DFT results

| Crystal | Symmetry | Method | N(E) within ~0.2 eV of EF [states/eV per atom] |
|---|---|---|---|
| tetragonal ZnAu₅Ba | #119 | r2SCAN+rVV10 | 0.350 |